Calculated properties

Within PBE, the (10-10) surface plane of thallium bismuth telluride (TlBiTe2) (#166) (film 4.0 angstroms in thickness) is found to have a surface energy γ of 0.32 J/m2.
Within PBE, Ge substituting for P in InAlPSb (#25) (1 out of 8) (remark: doubtful: it includes the strain energy of another functional's geometry) is found to have an energy of substitution of 1.11 eV.
Ni6AuCu2Sn3 (#164) was studied in PBEsol, where its unit-cell parameter a equals 4.209 Å, its unit-cell parameter c equals 10.40 Å, its D_calc equals 10.74 g/cm3, its mean nearest-neighbour distance equals 2.539 Å and its smallest interatomic separation equals 2.521 Å.
Within PBEsol, RuNi (#166) is found to have an average DOS within approximately ±0.2 eV of the Fermi level of 1.327 states/eV per atom and an average v_F of 3.680 10⁵ m/s.
W substituting for Mo in a sheet of molybdenum disulfide (MoS2) (1 out of 12) was studied in HSE06@PBE, where its ionization potential equals 6.09 eV.
TiNbRu2 (#225) was studied in PBE, where its average v_F equals 3.255 10⁵ m/s.
Al substituting for Ni in Fe2Ni (Immm) (1 in 9) was studied in PBEsol, where its average DOS within approximately ±0.4 eV of the Fermi level equals 1.048 states/eV per atom, its spin polarisation of the electronic states near the Fermi level equals -33.07 %, its net spin magnetisation per cell equals 49.63 Bohr magnetons and its maximum site-projected spin moment equals 2.545 Bohr magnetons.
The (100) surface of Mg4ZnO5 (C2/m) (4.3 Å film) was studied in PBEsol, where its surface energy γ equals 3.07 J/m2.
Within LDA, La3YSe4 (Pm-3m) is found to have an average DOS within approximately ±0.4 eV of the Fermi level of 0.531 states/eV per atom, a highest Gamma-point phonon wavenumber of the calculated cell of 204.0 cm-1 and a LaSe–YSe mixing energy (Fm-3m endmembers as reference) of 29.01 meV/atom.
Within LAK, Zn2SSe (#156) is found to have a calculated maximum gap around the Fermi energy of 2.488 eV and a calculated occupied-unoccupied gap of 2.488 eV.
Within PBE, a neutral H interstitial defect in Ge3Si3N8 (#174) (supercell size: 28 atoms, reference: pure elements) is found to have an energy of formation of 2.88 eV.
Within LDA, the (11-20) MgCdZn2O4 surface (#156) (film 6.6 angstroms in thickness) (remark: doubtful: it includes the strain energy of another functional's geometry) is found to have a surface energy γ of 1.28 J/m2.
The (110) surface of Ru2PtNi (P4mm) (7.6 Å film) was studied in WC, where its calculated band gap E_g equals 0.00 eV.
Ga4Sb3As (#215) was studied in PBE, where its D_calc equals 5.255 g/cm3, its mean nearest-neighbour distance equals 2.597 Å, its unit-cell parameter a equals 6.102 Å, its mean As–neighbor distance (4 nearest neighbors) equals 2.550 Å and its mean Sb–neighbor distance (4 nearest neighbors) equals 2.675 Å.
Within rev-vdW-DF2, a nanosheet of Bi2OS2 (#129) (2-layer) is found to have an ionization potential of 5.29 eV.
Within PBE, the (100) YSc2Al2N5 surface (#12) (film 13.8 angstroms in thickness) is found to have an ionization potential of 5.20 eV.
Within PBE, the (111) β-magnesium silicide surface (film 18.3 angstroms in thickness) (remark: doubtful: it includes the strain energy of another functional's geometry) is found to have a surface energy γ of 0.61 J/m2.
Within r²SCAN, CaMg3Te8 (#148) is found to have a harmonic mean of the directional hole effective masses of 0.544 m_e and a MgTe2–CaTe2 mixing energy (Pa-3 endmembers as reference) of 9.141 meV/atom.
A neutral H interstitial defect in HfTaC2 (#166) (supercell size: 28 atoms, reference: pure elements) was studied in MACE-MPA-0 (machine-learned potential), where its energy of formation equals 1.19 eV.
Within LDA, a sheet of BiSb3Te6 (Cm) (1 layer) is found to have an electron affinity (EA) of 4.26 eV.
A (100) film of CrO2 (about 9 Å thick, with S for the outermost O) was studied in PBEsol, where its mean nearest-neighbour distance equals 1.891 Å, its thickness between the outermost atoms equals 9.602 Å and its minimum distance d_min from a substitution site to any atom in the rest of the slab equals 2.239 Å.
A neutral vacant Rh site in RuRh (#166) (32-atom host supercell) was studied in TPSS, where its average DOS within approximately ±0.4 eV of the Fermi level equals 1.211 states/eV per atom.
As substituting for S (site 2 of 4) in HfZrS2Te2 (#6) (x_As = 25%) was studied in r2SCAN+D3(BJ), where its average DOS within approximately ±0.4 eV of the Fermi level equals 0.254 states/eV per atom.
Within PBEsol, neutral Hg on the S site in HgZnSSe (#160) (supercell size: 28 atoms, reference: pure elements) is found to have an energy of formation of 2.08 eV.